Formula  Symmetry  Method  Mean electron effective mass [m_e]
AlBaLiF$_{6}$  P312  DFT-r2SCAN  0.61